Simulation summary

Calculations on Sc2Co5B4 (Fmmm, No. 69) with r²SCAN yield an optical dielectric constant (real part, 633 nm) of -2.2 and an ε″(633 nm) of 18.
Calculations on C8H16Mn3N6O16 (P-1) with r2SCAN + spin-orbit coupling yield an anisotropy constant K of 0.030 MJ/m³, a magnetocrystalline energy of 0.029 meV per magnetic atom and a magnetic polarization J (spin only) of 0.12 T.
Calculations on CuAlOSe (P4/nmm, No. 129) with r²SCAN yield a ρ of 5.68 g/cm³.
Calculations on Y16Mg3Ni4Al (R3m) with r²SCAN yield an average volume per atom of 26.4 Å³ per atom.
With r2SCAN + spin-orbit coupling, we obtain for CaPdPt2O6 (Cmmm, No. 65) a spin splitting ΔEVB of 0.00 meV, a linear-in-k valence-band spin-splitting parameter of 0.00 eV Å, a spin-orbit-induced spin splitting in the conduction band of 0.00 meV and a spin-splitting strength α in the conduction band of 0.00 eV Å.
Calculations on InRuO4 (P2/c) with r²SCAN yield a total magnetic moment per atom of 0.00 μB per atom.
With r2SCAN+rVV10 shifted to the HSE06 gap, we obtain for C22H32N2O5 (P1, No. 1) an optical absorption edge at 1 μm⁻¹ (direct transitions only) of 5.58 eV, a computed excess of the optical onset over the energy gap of 0.29 eV, an optical absorption edge at 10 μm⁻¹ (direct transitions only) of 5.73 eV, an α at 589 nm (direct transitions only) of 0.00 per μm and a theoretical maximum power conversion efficiency of a 0.5 μm thick solar cell from direct absorption of 0.0 %.
With r²SCAN, we obtain for TiFePt3 (C2/c) a N(EF) of 0.67 per eV per atom.
With r²SCAN, we obtain for Ca2Ag4Zn3Al (P-4m2, No. 115) a stiffness coefficient c11 of 64.6 GPa, a stiffness coefficient c12 of 62.3 GPa, a stiffness coefficient c13 of 64.9 GPa, a stiffness coefficient c33 of 95.4 GPa, a stiffness coefficient c44 of 24.6 GPa and a stiffness coefficient c66 of 22.9 GPa.
Calculations on KFe3(SeO4)2(OH)6 (R-3m, No. 166) with r2SCAN+U yield an energy above the convex hull of 0.0 meV atom⁻¹ and a ρ of 3.54 g/cm³.
Calculations on Ca2Ga2Ge (C2/m, No. 12) with r²SCAN yield an avg. Im ε_inter for λ from 800 to 2500 nm of 27.
Calculations on CaMoN2 (P63/mmc, No. 194) with r²SCAN yield a mh* (ab plane) of 0.19 mₑ and a mh* along c of 1.0 mₑ.
With HSE, we obtain for C9H11FN2O3 (P-1, No. 2) a computed smallest valence-to-conduction band separation at the same k-point of 4.12 eV and a bandgap calculated with spin–orbit coupling (SOC) of 4.12 eV.
Calculations on La3PtSn3 (C2/m) with r²SCAN yield an average volume per atom of 28.9 Å³ per atom.
Calculations on UNF (P4/nmm, No. 129) with r2SCAN shifted to the HSE06 gap yield a no(589 nm) of 3.01 and a refractive index along the c axis at 589 nm of 2.69.
With r²SCAN, we obtain for the 119Sn Mössbauer parameters of Ba2Sr3Al5Sn (P-6m2, No. 187) a Sn isomer shift δ (vs. CaSnO3 or SnO2) of 1.96 mm/s, a quadrupolar splitting for Sn of 0.19 mm/s, a principal EFG component Vzz at the Sn site of -2.33 ×10²¹ V/m² and an EFG asymmetry parameter η at the Sn site of 0.00.